Computed values

With PBE+U, we obtain for perovskite LuNiO3 (Pnma) a total magnetic moment per atom of 0.2 Bohr magnetons per atom.
With GGA-PBEsol, we obtain for a two-dimensional crystal of NiO (uniaxial strain of +2.4% in the sheet plane, transverse to the shortest primitive vector) a calculated band gap of 0.0 eV.
With MACE-MPA-0 (machine-learned potential), we obtain for BaK2S2 (P-3m1) an arithmetic mean of the Voigt and Reuss shear moduli of 12.26 GPa, a polycrystalline Young's modulus (Hill) of 31.47 GPa, an elastic stiffness constant C11 of 40.70 GPa, an elastic stiffness constant C12 of 15.98 GPa, an elastic stiffness constant C13 of 17.45 GPa and an elastic stiffness constant C33 of 35.19 GPa.
With DFT-LDA, we obtain for a two-dimensional crystal of C (uniaxial strain of -0.5% in the sheet plane, transverse to the shortest primitive vector) a work function φ of 4.5 eV.
With DFT-LDA, we obtain for RbMgScN2 (P-4m2) a bulk modulus K of 55 GPa.
With PET-OMAD-S+D3(BJ) (machine-learned potential), we obtain for InGa3Al2N6 (Cm) (uniaxial [010] strain of -1%) a ΔE vs. the undeformed cell of 0.904 meV per atom and a uniaxial normal stress (compression negative) of -2.545 GPa.
Calculations on ordered MgTe0.75Se0.25 (P-43m) with DFT-LDA yield a density of 3.793 g/cm³, an average nearest-neighbor distance of 2.648 Å, a unit-cell parameter a of 6.255 Å and an average distance from the Mg site to its 4 nearest neighbors of 2.710 Å.
Calculations on NbCoAl (Amm2) (uniaxial [010] strain of -0.5%) with GGA-PBEsol yield a longest Nb bond length in the first coordination shell of 3.252 Å and a mean transverse strain ε_trans of 0.110 %.
Calculations on SrBrI (P3m1) with optB88-vdW yield an elastic stiffness constant C33 of 16.85 GPa and an elastic stiffness constant C44 of 6.39 GPa.
Calculations on Si7Ge (P-43m) with GGA-PBE yield an arithmetic mean of the Voigt and Reuss shear moduli of 60.68 GPa, a polycrystalline Young's modulus (Hill) of 147.1 GPa, an elastic stiffness constant C11 of 147.2 GPa, an elastic stiffness constant C12 of 54.12 GPa and an elastic stiffness constant C44 of 72.48 GPa.
With DFT-LDA, we obtain for CsSnI2Br (P4/mmm) (+2.4% biaxial strain in the (001) plane) a lowest zone-center optical phonon frequency (negative if imaginary) of -103.5 cm^-1.
Calculations on HfNiGeSi (Pmn21) (+2.4% biaxial strain parallel to (010)) with r2SCAN meta-GGA yield a density of states N(E) averaged over approximately E_F ± 0.2 eV of 0.342 states/eV per atom.
With r2SCAN meta-GGA, we obtain for Co2PI (R-3m) (on the lattice of Fe2PI) a density of states N(E) averaged over approximately E_F ± 0.2 eV of 0.616 states/eV per atom and a Fermi-surface average of v_F of 2.556 10⁵ m/s.
Calculations on Pb2ZrSnO6 (Pmm2) with r2SCAN meta-GGA yield a conduction-band effective mass of 0.35 m₀.
Calculations on Y3InN4 (Cmmm) with GGA-PBEsol yield a Debye temperature (elastic) of 550.5 K.
Calculations on orthorhombic SrRuO3 (-1.2% biaxial strain parallel to (100)) with TPSS yield a density of states N(E) averaged over approximately E_F ± 0.4 eV of 0.836 states/eV per atom.
Calculations on RbKS3 (Cmc21) (uniaxial [001] strain of -3%) with GGA-PBEsol yield a lowest zone-center optical phonon frequency (negative if imaginary) of 54.13 cm^-1, an average high-frequency dielectric constant of 4.305 and an orientationally averaged refractive index in the long-wavelength limit of 2.075.
With GGA-PBE, we obtain for CoNi3Si8 (R-3m) a mean atomic volume of 13 Å³/atom.
Calculations on ordered Zr0.5Ti0.5O2 (P-4m2) (external pressure of 2.5 GPa) with DFT-LDA (remark: doubtful) yield a hole eff. mass (directional harmonic avg.) of 1.526 m₀.
With DFT-LDA, we obtain for a two-dimensional crystal of Ge2Bi2S5 a calculated direct band gap of 0.728 eV.
With MACE-MPA-0 (machine-learned potential), we obtain for ordered AlAs0.25P0.75 (P-43m) a lowest zone-center optical phonon frequency (negative if imaginary) of 125.7 cm^-1.
Calculations on RuCoNiSi6 (P3m1) with revTPSS (remark: doubtful: it includes the strain energy of another functional's geometry) yield an enthalpy of formation of -0.4 eV/atom.
Calculations on TiSiN2O (Cc) with GGA-PBEsol (remark: doubtful) yield a conduction-band effective mass of 4.46 m₀.
Calculations on SnSi3 (P3m1) with rSCAN yield a mean atomic volume of 24 Å³/atom.